Simulation summary

We ran DFT-r2SCAN on LaFe2Si2 (lanthanum iron silicide) in I4/mmm and found that its density of states N(E) averaged over approximately EF ± 0.2 eV is 0.588 states/eV per atom.

We ran DFT-PBEsol on LaAu5Zn in I-4m2 and found that its density of states N(E) averaged over approximately EF ± 0.2 eV is 0.408 states/eV per atom.

We ran DFT-PBEsol on the Ta-Nb-Au compound TaNb3Au2 in Amm2 and found that its density of states N(E) averaged over approximately EF ± 0.2 eV is 0.626 states/eV per atom, its polycrystalline shear modulus in the Voigt-Reuss-Hill approximation is 54.95 GPa, its modulus of elasticity (Hill average) is 150.8 GPa, its Poisson's ratio (Hill) is 0.372, its polycrystalline longitudinal elastic wave velocity vl is 4.424 km/s and its aggregate shear-wave velocity VS is 1.998 km/s.

We ran BEEF-vdW on LaPtNAs in P4/nmm and found that its density of states N(E) averaged over approximately EF ± 0.2 eV is 0.458 states/eV per atom.